{"formula": "β-gallium oxide", "case": "K on the Ga site, octahedral Ga site, charge -2, no free-carrier scattering, 1e20 defects/cm³, averaged over directions", "xc": "PBEsol (partly with r²SCAN force constants) + T-matrix and Boltzmann transport", "remark": "the same calculation in r2SCAN missed its lab check on dopants that give free carriers; the defect's scattering is probably a little low; probably a little high, from the phonon mesh", "reduction of the lattice thermal conductivity at 300 K [%]": 23, "added thermal resistivity at 300 K [m K/kW]": 17}